Compound  Symmetry  Method  Remark  Sc3BiO6–Al3BiO6 mixing energy (R3 endmembers as reference) [meV per atom]
Sc2AlBiO6  R3  PBEsol0  doubtful: it includes the strain energy of another functional's geometry  -12.19